Relaxed structures from a DFT study of an N vacancy near the interface of Al2SiO5 on GaN(0001)

They can include metastable forms and reference structures, such as a clean host or a free molecule. Learned potentials proposed many of the starting structures, and made any amorphous part.

A periodic cell (Al30Ga75H4N74O76Si15, charge -4, net moment 1 μB), relaxed in r2SCAN:
274
Lattice="11.4785 0 0 -0.4415 11.47 0 0.5053 -0.5656 23.5528" pbc="T T T"
N 0.474 1.656 0.042
N 10.294 7.841 0.044
N 7.253 8.601 0.021
N 1.009 10.132 0.014
N 2.706 3.969 0.062
N 8.091 5.547 0.064
N 9.398 10.865 0.07
Ga 8.468 0.708 0.528
Ga 5.404 1.495 0.478
Ga 3.65 7.526 0.543
Ga 7.58 3.734 0.575
Ga 4.521 4.513 0.574
Ga 1.424 5.294 0.633
Ga 9.889 6.003 0.623
Ga 6.712 6.825 0.628
Ga 5.865 9.835 0.561
Ga 2.834 10.557 0.588
Ga 2.253 2.192 0.674
Ga 10.706 2.997 0.671
Ga 0.597 8.334 0.66
Ga 8.948 9.077 0.729
Ga -0.313 11.371 0.73
N 5.426 1.449 2.434
N 8.491 0.681 2.492
N 7.608 3.743 2.523
N 4.524 4.493 2.529
N 3.623 7.545 2.501
N 5.873 9.881 2.499
N 2.781 10.619 2.521
N 2.29 2.202 2.578
N 10.699 2.981 2.598
N 1.43 5.298 2.568
N 9.84 6.042 2.569
N 6.736 6.811 2.571
N 0.58 8.345 2.582
N 8.962 9.095 2.635
N -0.321 11.37 2.635
Ga 6.722 0.183 3.181
Ga 3.662 0.937 3.173
Ga 8.919 2.462 3.199
Ga 5.838 3.218 3.18
Ga 2.759 3.997 3.199
Ga 11.154 4.767 3.239
Ga 8.059 5.529 3.204
Ga 4.956 6.285 3.181
Ga 1.893 7.066 3.243
Ga 7.166 8.597 3.228
Ga 4.101 9.333 3.169
Ga 0.542 1.694 3.267
Ga 10.298 7.824 3.256
Ga 1.053 10.126 3.29
Ga 9.376 10.891 3.255
N 6.722 0.172 5.129
N 3.65 0.997 5.065
N 8.929 2.455 5.145
N 5.848 3.225 5.126
N 2.744 4.013 5.139
N 4.964 6.272 5.121
N 4.12 9.306 5.069
N 0.538 1.693 5.192
N 11.149 4.758 5.175
N 8.065 5.522 5.152
N 1.873 7.07 5.169
N 10.293 7.835 5.19
N 7.178 8.588 5.168
N 1.049 10.141 5.214
N 9.384 10.886 5.186
Ga 8.48 0.671 5.816
Ga 5.367 1.437 5.797
Ga 2.322 2.212 5.807
Ga 10.697 2.966 5.814
Ga 7.6 3.729 5.785
Ga 4.515 4.5 5.781
Ga 1.441 5.291 5.818
Ga 9.834 6.049 5.805
Ga 6.714 6.798 5.78
Ga 3.657 7.573 5.799
Ga 8.94 9.098 5.825
Ga 5.808 9.849 5.816
Ga 0.137 -0.105 5.885
Ga 0.594 8.382 5.875
Ga 2.879 10.662 6.037
N 5.295 1.414 7.738
N 2.22 2.329 7.747
N 7.575 3.717 7.737
N 4.507 4.475 7.729
N 9.825 6.046 7.746
N 6.709 6.78 7.727
N 3.654 7.436 7.723
N 11.541 -0.109 7.822
N 8.451 0.666 7.763
N 10.663 2.974 7.761
N 1.408 5.315 7.762
N 0.569 8.398 7.806
N 8.914 9.083 7.775
N 5.778 9.829 7.761
Ga 6.636 0.159 8.337
Ga 3.356 0.739 8.263
Ga 8.048 5.52 8.31
Ga 3.788 9.33 8.34
Ga 0.518 1.667 8.394
Ga 8.908 2.448 8.374
Ga 5.777 3.175 8.358
Ga 2.733 4.037 8.384
Ga 11.145 4.754 8.36
Ga 4.952 6.243 8.397
Ga 1.88 7.106 8.399
Ga 10.301 7.857 8.38
Ga 7.119 8.582 8.365
Ga 9.352 10.861 8.435
Ga 1.318 10.255 8.595
N 8.068 5.538 10.248
N 6.693 0.213 10.275
N 5.807 3.246 10.317
N 11.157 4.747 10.329
N 10.31 7.811 10.34
N 7.15 8.554 10.311
N 3.63 0.897 10.428
N 0.484 1.681 10.39
N 8.93 2.477 10.35
N 2.729 3.991 10.368
N 4.939 6.234 10.368
N 1.895 7.05 10.36
N 4.077 9.267 10.441
N 9.293 10.853 10.441
Ga 7.582 3.782 10.837
Ga 9.825 6.039 10.844
N 0.946 10.161 10.763
Ga 5.368 1.443 10.916
Ga 2.288 2.169 10.872
Ga 1.435 5.291 10.948
Ga 6.707 6.775 10.877
Ga 5.823 9.862 10.878
Ga 8.411 0.696 10.962
Ga 10.686 2.991 10.968
Ga 4.488 4.485 11.019
Ga 0.589 8.322 10.994
Ga 8.903 9.015 11.021
Ga 11.471 -0.078 11.102
Ga 3.657 7.518 11.124
Ga 2.822 10.578 11.146
H 8.976 8.653 12.515
O 6.09 10.322 12.596
O 7.557 3.849 12.701
O 9.784 5.695 12.717
O 6.836 6.428 12.683
O 5.437 1.819 12.815
O 2.207 2.121 12.775
O 1.008 8.087 12.849
O 8.318 1.104 12.853
O 11.063 3.17 12.915
O 4.158 4.168 12.912
O 1.2 5.432 12.878
O 3.601 7.039 12.926
O 3.382 10.465 12.949
O 11.041 0.409 12.971
Al 7.079 2.28 13.393
Al 0.593 1.801 13.521
Al 11.141 4.847 13.466
Al 8.175 5.442 13.487
Al 3.849 2.261 13.587
Al 2.127 6.696 13.764
Al 9.477 0.239 13.918
Si 6.455 10.094 14.1
O 8.146 10.13 14.073
Si 0.578 8.821 14.229
Al 6.339 7.067 14.272
Si 4.259 4.8 14.425
O 1.342 10.225 14.449
Si 2.882 10.832 14.401
O 10.517 8.875 14.511
O 8.117 7.064 14.629
O 3.433 0.939 14.696
O 5.943 8.672 14.66
Al 8.843 8.653 14.846
O 8.697 4.514 14.898
O 5.541 5.629 14.855
O 7.082 2.421 15.07
O 4.08 3.284 15.131
O 2.933 5.53 15.106
O 6.448 -0.264 15.156
O 0.757 1.726 15.207
O 1.182 7.568 15.168
O 11.178 5.266 15.255
O 9.689 0.781 15.518
O 3.544 10.303 15.874
Si 9.748 4.777 16.008
O 8.669 9.231 16.441
Al 0.101 6.755 16.454
Al 5.597 -0.356 16.648
Al 1.025 0.779 16.558
Si 6.624 2.439 16.555
Al 3.567 2.397 16.698
O 5.255 1.527 16.823
O 10.105 3.373 16.803
O 1.785 3.508 16.905
Al 2.787 5.048 16.938
O 0.741 10.539 16.878
Al 9.457 1.447 17.045
O 9.697 6.12 16.959
O 6.576 3.889 17.212
O 2.643 0.969 17.316
O 1.462 6.159 17.438
Al 2.648 10.646 17.417
O 7.706 1.575 17.495
O 11.163 8.113 17.485
Al 0.247 3.228 17.629
O 3.889 6.609 17.677
O 6.72 6.773 17.722
O 6.531 10.127 17.748
O 3.979 3.87 17.751
Si 8.148 9.706 17.837
O 11.309 1.388 17.868
Si 0.385 9.413 18.006
Al 8.437 6.729 18.232
O 2.026 9.058 18.221
O 4.209 10.823 18.231
O 9.34 -0.273 18.263
Si 5.325 6.891 18.504
Al 2.411 7.314 18.453
Al 5.532 4.064 18.588
O 8.429 8.44 18.826
O 11.326 4.095 19.079
Al 10.734 0.174 19.248
O 9.189 2.521 19.246
O 4.969 8.303 19.234
Al 5.447 10.059 19.208
O 11.229 10.216 19.216
O 8.839 5.285 19.253
Al 7.555 1.728 19.362
O 5.376 5.577 19.528
O 6.212 2.813 19.619
Si 9.777 4.043 19.592
O 7.077 0.094 19.958
O 2.062 6.95 20.056
O 10.684 0.907 20.901
O 5.365 10.006 21.058
O 10.135 3.74 21.215
O 1.745 -0.386 21.272
O 7.734 2.028 21.277
O 1.431 2.557 21.281
O 2.325 4.725 21.287
O 9.392 7.317 21.268
O 6.367 7.495 21.312
O 2.942 9.045 21.328
O 8.047 9.85 21.3
O 4.629 2.664 21.379
O 0.216 5.982 21.422
O 0.256 8.619 21.424
Si 6.272 2.954 21.496
O 6.738 4.495 21.458
Al 5.692 5.874 21.51
Si 2.454 6.348 21.493
O 4.075 6.677 21.469
Al 4.618 8.437 21.541
Si 6.765 10.8 21.463
Al 9.468 2.111 21.619
Al 0.46 4.219 21.572
Al 7.938 8.141 21.688
Al 0.847 0.982 21.752
Al 3.059 3.209 21.781
Si 10.873 7.298 21.843
Si 1.53 9.579 21.804
H 4.057 0.358 22.526
H 8.55 4.991 22.597
H 9.906 10.229 22.603
N 7.194 -0.335 23.217
N 2.318 6.523 23.334
N 6.337 2.695 23.372
N 4.107 0.361 23.547
N 9.479 1.925 23.467
N 11.698 4.158 23.495
N 5.492 5.714 23.499
N 4.644 8.729 23.472

A periodic cell (Al30Ga75H4N74O76Si15, charge -4, net moment 1 μB), relaxed in r2SCAN:
274
Lattice="11.4785 0 0 -0.4415 11.47 0 0.5053 -0.5656 23.5528" pbc="T T T"
N 0.469 1.675 0.029
N 10.292 7.855 0.04
N 7.248 8.619 0.024
N 1.005 10.147 0.009
N 2.706 3.989 0.058
N 8.091 5.565 0.064
N 9.391 10.879 0.057
Ga 8.466 0.726 0.519
Ga 5.403 1.514 0.467
Ga 7.58 3.751 0.57
Ga 4.519 4.532 0.579
Ga 1.425 5.311 0.637
Ga 9.889 6.018 0.624
Ga 6.71 6.839 0.631
Ga 3.651 7.546 0.556
Ga 5.859 9.849 0.567
Ga 2.831 10.572 0.58
Ga 2.248 2.213 0.659
Ga 10.703 3.014 0.666
Ga 0.594 8.345 0.651
Ga 8.948 9.092 0.723
Ga -0.322 11.391 0.711
N 5.43 1.473 2.418
N 8.489 0.7 2.48
N 7.61 3.761 2.517
N 4.52 4.518 2.537
N 3.626 7.577 2.521
N 5.863 9.894 2.509
N 2.772 10.641 2.514
N 2.282 2.228 2.559
N 10.7 3 2.593
N 1.436 5.319 2.575
N 9.841 6.058 2.571
N 6.733 6.823 2.575
N 0.58 8.349 2.57
N 8.964 9.109 2.629
N -0.335 11.395 2.613
Ga 3.662 0.972 3.132
Ga 6.722 0.203 3.17
Ga 8.921 2.479 3.194
Ga 5.84 3.241 3.175
Ga 2.758 4.011 3.208
Ga 11.158 4.784 3.241
Ga 8.06 5.544 3.205
Ga 4.953 6.309 3.197
Ga 7.169 8.609 3.221
Ga 4.089 9.369 3.193
Ga 1.027 10.139 3.247
Ga 9.368 10.908 3.243
Ga 0.544 1.712 3.26
Ga 1.898 7.086 3.256
Ga 10.3 7.837 3.255
N 3.663 1.055 5.009
N 6.728 0.193 5.11
N 8.937 2.474 5.139
N 5.852 3.258 5.117
N 2.747 4.024 5.148
N 4.955 6.318 5.145
N 4.089 9.384 5.116
N 0.545 1.706 5.183
N 11.163 4.777 5.177
N 8.072 5.54 5.153
N 1.889 7.096 5.192
N 10.303 7.847 5.193
N 7.184 8.597 5.155
N 1.004 10.152 5.159
N 9.369 10.898 5.171
Ga 8.478 0.692 5.811
Ga 5.376 1.461 5.788
Ga 2.335 2.211 5.838
Ga 10.708 2.981 5.812
Ga 7.606 3.744 5.785
Ga 4.516 4.526 5.783
Ga 1.457 5.305 5.828
Ga 9.843 6.06 5.806
Ga 6.722 6.814 5.787
Ga 3.661 7.637 5.834
Ga 8.946 9.11 5.821
Ga 5.834 9.875 5.81
Ga 11.592 -0.084 5.862
Ga 0.6 8.404 5.87
Ga 2.795 10.78 5.91
N 5.344 1.42 7.703
N 7.589 3.726 7.733
N 4.504 4.52 7.73
N 9.852 6.055 7.749
N 6.723 6.779 7.735
N 5.966 9.821 7.732
N 11.454 -0.073 7.798
N 8.461 0.692 7.754
N 2.273 2.217 7.76
N 10.687 2.991 7.757
N 1.458 5.321 7.775
N 3.68 7.632 7.78
N 0.623 8.429 7.824
N 8.981 9.074 7.771
Ga 3.506 0.204 8.22
Ga 6.659 0.176 8.329
Ga 5.774 3.177 8.338
Ga 8.064 5.516 8.311
Ga 0.549 1.672 8.381
Ga 8.928 2.461 8.368
Ga 2.75 3.955 8.373
Ga 11.177 4.762 8.36
Ga 4.94 6.296 8.402
Ga 1.932 7.12 8.43
Ga 10.344 7.852 8.39
Ga 7.212 8.554 8.375
Ga 9.307 10.873 8.441
Ga 4.106 9.478 8.511
Ga 1.067 10.307 8.554
N 8.077 5.521 10.248
N 6.708 0.19 10.271
N 8.941 2.47 10.345
N 5.81 3.216 10.3
N 11.173 4.734 10.328
N 10.328 7.788 10.345
N 7.176 8.537 10.327
N 3.623 0.822 10.443
N 0.487 1.656 10.381
N 2.738 3.954 10.36
N 4.949 6.208 10.37
N 1.919 7.03 10.383
N 9.293 10.84 10.445
N 4.122 9.202 10.536
N 0.933 10.127 10.74
Ga 2.307 2.115 10.838
Ga 7.581 3.762 10.828
Ga 9.834 6.016 10.846
Ga 5.355 1.406 10.889
Ga 1.454 5.258 10.949
Ga 6.717 6.755 10.878
Ga 5.863 9.852 10.924
Ga 8.416 0.693 10.964
Ga 10.7 2.974 10.959
Ga 4.496 4.45 11.005
Ga 0.6 8.291 11.016
Ga 8.928 8.999 11.033
Ga 11.473 -0.093 11.108
Ga 3.682 7.466 11.18
Ga 2.828 10.53 11.159
H 9.02 8.645 12.528
O 6.09 10.368 12.625
O 7.552 3.836 12.694
O 9.783 5.679 12.718
O 6.834 6.413 12.685
O 5.435 1.803 12.795
O 2.208 2.108 12.758
O 8.329 1.102 12.854
O 11.063 3.154 12.908
O 4.159 4.148 12.906
O 1.198 5.416 12.88
O 1.022 8.074 12.868
O 11.051 0.392 12.971
O 3.614 6.979 12.972
O 3.361 10.369 12.97
Al 7.071 2.265 13.382
Al 0.604 1.791 13.512
Al 11.14 4.828 13.466
Al 8.171 5.425 13.485
Al 3.847 2.241 13.572
Al 2.122 6.669 13.788
Al 9.483 0.23 13.915
Si 6.464 10.091 14.119
O 8.155 10.117 14.074
Si 0.579 8.802 14.248
Al 6.332 7.049 14.274
Si 4.25 4.785 14.418
Si 2.875 10.799 14.407
O 10.516 8.832 14.532
O 1.324 10.214 14.475
O 8.11 7.046 14.633
O 5.946 8.661 14.648
O 3.442 0.906 14.667
O 8.695 4.498 14.896
O 5.534 5.61 14.858
Al 8.837 8.633 14.852
O 7.071 2.409 15.061
O 4.069 3.264 15.122
O 2.925 5.506 15.118
O 6.464 -0.277 15.186
O 0.764 1.727 15.2
O 1.186 7.552 15.186
O 11.175 5.256 15.257
O 9.699 0.77 15.516
O 3.539 10.291 15.889
Si 9.744 4.77 16.007
O 8.65 9.22 16.444
Si 6.622 2.438 16.549
Al 0.091 6.749 16.463
Al 1.022 0.781 16.553
Al 5.586 -0.356 16.66
Al 3.566 2.404 16.703
O 5.253 1.528 16.827
O 10.1 3.367 16.807
O 1.782 3.503 16.921
Al 2.78 5.047 16.945
O 0.731 10.544 16.894
Al 9.456 1.442 17.038
O 9.692 6.116 16.956
O 6.576 3.89 17.203
O 2.643 0.97 17.304
O 1.454 6.153 17.449
Al 2.639 10.646 17.424
O 7.709 1.583 17.494
O 11.157 8.111 17.493
Al 0.241 3.227 17.638
O 3.982 3.878 17.748
O 3.881 6.617 17.682
O 6.711 6.78 17.72
Si 8.138 9.706 17.84
O 6.522 10.128 17.759
O 11.304 1.387 17.868
Si 0.376 9.412 18.015
Al 8.429 6.734 18.229
O 2.017 9.059 18.229
O 4.198 10.83 18.242
O 9.335 -0.274 18.259
Si 5.318 6.9 18.505
Al 2.401 7.316 18.456
Al 5.537 4.076 18.581
O 8.423 8.442 18.831
O 11.318 4.104 19.08
Al 10.727 0.174 19.247
O 4.964 8.31 19.241
Al 5.439 10.066 19.215
O 11.214 10.211 19.226
O 9.183 2.531 19.263
O 8.832 5.295 19.254
Al 7.55 1.739 19.361
O 5.375 5.585 19.527
O 6.212 2.829 19.618
Si 9.771 4.056 19.597
O 7.071 0.107 19.958
O 2.057 6.963 20.064
O 10.681 0.917 20.896
O 5.362 10.019 21.062
O 10.132 3.755 21.22
O 1.743 -0.374 21.264
O 7.725 2.035 21.282
O 1.431 2.573 21.273
O 2.321 4.741 21.288
O 9.386 7.334 21.269
O 6.365 7.509 21.315
O 2.941 9.057 21.329
O 8.044 9.866 21.298
O 4.627 2.676 21.377
O 11.679 5.991 21.417
O 0.254 8.629 21.422
Si 6.269 2.969 21.495
O 6.737 4.509 21.46
Al 5.693 5.888 21.512
Si 2.46 6.362 21.497
O 4.078 6.688 21.468
Al 4.618 8.448 21.541
Si 6.762 10.815 21.463
Al 9.462 2.123 21.608
Al 0.457 4.234 21.572
Al 0.845 0.997 21.74
Al 7.934 8.157 21.689
Al 3.058 3.226 21.777
Si 10.868 7.31 21.839
Si 1.528 9.592 21.799
H 4.054 0.373 22.517
H 8.555 5.012 22.597
H 9.895 10.24 22.59
N 7.192 -0.321 23.216
N 2.32 6.538 23.335
N 6.334 2.715 23.372
N 4.104 0.378 23.538
N 9.477 1.941 23.459
N 11.699 4.176 23.496
N 5.489 5.732 23.504
N 4.641 8.743 23.473

A periodic cell (Al30Ga75H4N74O76Si15, charge -3), relaxed in r2SCAN:
274
Lattice="11.4785 0 0 -0.4415 11.47 0 0.5053 -0.5656 23.5528" pbc="T T T"
N 0.469 1.671 0.036
N 10.286 7.858 0.046
N 7.242 8.623 0.032
N 1.003 10.147 0.015
N 2.702 3.986 0.058
N 8.084 5.569 0.062
N 9.392 10.879 0.065
Ga 8.465 0.724 0.516
Ga 5.402 1.512 0.466
Ga 7.579 3.751 0.557
Ga 4.515 4.533 0.57
Ga 1.42 5.311 0.627
Ga 9.884 6.018 0.617
Ga 6.705 6.843 0.631
Ga 3.644 7.549 0.557
Ga 5.851 9.849 0.573
Ga 2.826 10.571 0.583
Ga 2.246 2.211 0.661
Ga 10.699 3.012 0.66
Ga 0.59 8.346 0.655
Ga 8.941 9.094 0.73
Ga -0.321 11.387 0.719
N 5.432 1.473 2.427
N 8.49 0.693 2.486
N 7.614 3.762 2.51
N 4.518 4.522 2.533
N 3.621 7.587 2.534
N 5.847 9.895 2.527
N 2.769 10.645 2.526
N 2.285 2.224 2.569
N 10.7 2.992 2.594
N 1.43 5.315 2.569
N 9.837 6.055 2.566
N 6.729 6.83 2.579
N 0.573 8.353 2.582
N 8.951 9.112 2.642
N -0.329 11.386 2.629
Ga 3.667 0.971 3.127
Ga 6.726 0.2 3.171
Ga 8.919 2.476 3.185
Ga 5.846 3.25 3.155
Ga 2.756 4.016 3.189
Ga 11.15 4.779 3.228
Ga 8.056 5.546 3.194
Ga 4.949 6.312 3.186
Ga 1.889 7.079 3.243
Ga 10.286 7.833 3.247
Ga 7.155 8.615 3.231
Ga 4.074 9.376 3.208
Ga 0.541 1.706 3.256
Ga 1.034 10.135 3.263
Ga 9.374 10.905 3.252
N 3.683 1.058 5.023
N 6.739 0.185 5.129
N 8.937 2.464 5.139
N 5.862 3.274 5.106
N 2.75 4.022 5.141
N 8.059 5.545 5.148
N 4.945 6.323 5.139
N 0.555 1.688 5.197
N 11.151 4.761 5.171
N 1.873 7.073 5.181
N 10.278 7.841 5.188
N 7.151 8.615 5.182
N 4.047 9.401 5.162
N 1.045 10.138 5.204
N 9.4 10.89 5.197
Ga 5.423 1.489 5.745
Ga 8.501 0.681 5.808
Ga 2.333 2.23 5.787
Ga 10.705 2.967 5.799
Ga 7.618 3.75 5.773
Ga 4.518 4.532 5.77
Ga 1.44 5.286 5.807
Ga 9.831 6.048 5.796
Ga 6.71 6.815 5.785
Ga 3.635 7.615 5.82
Ga 0.575 8.365 5.85
Ga 8.928 9.104 5.823
Ga 5.795 9.881 5.833
Ga 0.149 -0.11 5.88
Ga 2.807 10.808 5.918
N 5.427 1.47 7.691
N 7.612 3.722 7.728
N 4.506 4.508 7.725
N 9.827 6.01 7.743
N 6.696 6.791 7.738
N 8.524 0.645 7.763
N 2.319 2.183 7.759
N 10.711 2.931 7.754
N 1.438 5.235 7.758
N 3.621 7.546 7.763
N 0.535 8.283 7.791
N 8.902 9.077 7.78
N 5.708 9.854 7.793
N -0.241 11.279 7.854
Ga 3.64 0.721 8.142
Ga 6.706 0.167 8.337
Ga 5.821 3.231 8.347
Ga 8.045 5.522 8.315
Ga 0.557 1.635 8.394
Ga 8.939 2.443 8.373
Ga 2.765 3.959 8.385
Ga 11.153 4.723 8.361
Ga 4.93 6.282 8.404
Ga 1.874 7.019 8.409
Ga 10.256 7.804 8.386
Ga 7.094 8.592 8.376
Ga 9.408 10.832 8.449
Ga 3.804 9.352 8.56
Ga 1.215 9.988 8.578
N 6.707 0.197 10.27
N 3.625 0.826 10.288
N 8.944 2.463 10.346
N 5.809 3.23 10.302
N 11.165 4.721 10.326
N 8.065 5.524 10.251
N 10.305 7.782 10.344
N 7.143 8.544 10.322
N 0.498 1.649 10.375
N 2.742 3.951 10.363
N 4.933 6.221 10.374
N 1.898 7.011 10.365
N 9.304 10.828 10.442
N 4.088 9.235 10.518
N 0.954 10.123 10.664
Ga 2.309 2.123 10.835
Ga 7.589 3.763 10.839
Ga 5.36 1.421 10.876
Ga 9.825 6.005 10.855
Ga 6.707 6.757 10.888
Ga 5.846 9.859 10.914
Ga 8.426 0.687 10.964
Ga 10.701 2.966 10.97
Ga 4.496 4.464 11.025
Ga 1.44 5.247 10.961
Ga 0.582 8.274 11.003
Ga 8.903 8.99 11.028
Ga 11.479 -0.104 11.091
Ga 3.65 7.471 11.163
Ga 2.814 10.555 11.153
H 8.972 8.625 12.519
O 6.053 10.352 12.62
O 2.237 2.05 12.732
O 7.545 3.826 12.698
O 9.782 5.656 12.72
O 6.832 6.409 12.69
O 8.326 1.091 12.848
O 5.416 1.796 12.77
O 1.005 8.099 12.839
O 11.094 3.14 12.903
O 4.15 4.155 12.916
O 1.193 5.419 12.882
O 3.349 10.496 12.937
O 11.06 0.375 12.951
O 3.59 7.028 12.955
Al 7.065 2.252 13.379
Al 0.618 1.765 13.506
Al 11.141 4.815 13.478
Al 8.17 5.417 13.495
Al 3.853 2.246 13.59
Al 2.12 6.669 13.792
Al 9.487 0.219 13.909
Si 6.456 10.09 14.113
O 8.144 10.116 14.054
Si 0.57 8.813 14.23
Al 6.345 7.051 14.286
Si 4.256 4.786 14.434
Si 2.874 10.831 14.41
O 10.506 8.878 14.494
O 1.341 10.211 14.45
O 8.122 7.045 14.63
O 5.947 8.661 14.65
O 3.44 0.934 14.706
Al 8.838 8.641 14.845
O 8.694 4.488 14.902
O 5.538 5.616 14.859
O 7.044 2.41 15.053
O 4.077 3.27 15.131
O 2.927 5.514 15.113
O 6.458 -0.272 15.173
O 0.78 1.709 15.188
O 1.161 7.55 15.158
O 11.173 5.246 15.259
O 9.7 0.778 15.5
O 3.542 10.295 15.872
Si 9.742 4.763 16.015
O 8.651 9.236 16.431
Al 0.085 6.744 16.462
Al 1.03 0.791 16.565
Si 6.625 2.441 16.552
Al 5.598 -0.357 16.661
Al 3.574 2.393 16.711
O 5.261 1.525 16.834
O 10.1 3.363 16.816
O 1.773 3.501 16.92
O 0.736 10.548 16.874
Al 9.462 1.43 17.033
Al 2.777 5.043 16.952
O 9.693 6.114 16.956
O 6.574 3.894 17.201
O 2.647 0.969 17.322
O 1.453 6.159 17.441
Al 2.645 10.644 17.419
O 7.718 1.59 17.49
O 11.151 8.121 17.465
Al 0.238 3.232 17.655
O 3.978 3.873 17.75
O 3.881 6.611 17.677
O 6.711 6.782 17.712
Si 8.142 9.71 17.832
O 6.526 10.134 17.752
O 11.305 1.39 17.869
Si 0.377 9.416 17.996
O 9.341 -0.268 18.249
Al 8.426 6.735 18.229
O 2.017 9.058 18.212
O 4.203 10.821 18.233
Si 5.318 6.898 18.5
Al 2.405 7.318 18.451
Al 5.535 4.076 18.583
O 8.427 8.446 18.82
O 11.314 4.111 19.095
Al 10.73 0.171 19.248
O 4.965 8.309 19.234
Al 5.442 10.062 19.212
O 11.222 10.211 19.212
O 9.179 2.533 19.285
O 8.825 5.297 19.255
Al 7.548 1.737 19.362
O 5.375 5.587 19.525
O 6.209 2.826 19.617
Si 9.764 4.062 19.606
O 7.075 0.101 19.955
O 2.056 6.966 20.056
O 10.679 0.915 20.896
O 5.36 10.017 21.061
O 10.125 3.766 21.229
O 1.741 -0.373 21.268
O 7.714 2.027 21.287
O 1.424 2.573 21.277
O 2.32 4.74 21.286
O 9.383 7.328 21.275
O 6.361 7.509 21.32
O 2.938 9.057 21.333
O 8.044 9.864 21.303
O 4.621 2.667 21.378
O 0.217 6.002 21.428
O 0.246 8.637 21.426
Si 6.261 2.964 21.494
O 6.725 4.506 21.463
Al 5.685 5.889 21.51
Si 2.447 6.363 21.492
O 4.069 6.689 21.47
Al 4.613 8.447 21.543
Si 6.76 10.811 21.463
Al 9.457 2.125 21.596
Al 0.454 4.236 21.568
Al 0.842 0.996 21.744
Al 7.931 8.155 21.695
Al 3.054 3.223 21.774
Si 10.866 7.315 21.844
Si 1.524 9.593 21.801
H 4.052 0.37 22.525
H 8.547 5.019 22.594
H 9.902 10.237 22.598
N 7.188 -0.324 23.22
N 2.317 6.538 23.339
N 6.329 2.713 23.374
N 4.102 0.375 23.546
N 9.475 1.939 23.453
N 11.694 4.174 23.494
N 5.483 5.735 23.509
N 4.637 8.745 23.479
